Calculated properties

ZrRh6Ga5 (Cmmm) was studied in r2SCAN, where its interband ε2 (3 eV) equals 17 and its interband ε2 (5 eV) equals 9.6. monoclinic Ba₆O₅F (C2/m, no. 12) was studied in r2SCAN, where its nearest neighbours (Ba–O) equals 2.67 Å and its nearest neighbours (Ba–F) equals 2.84 Å.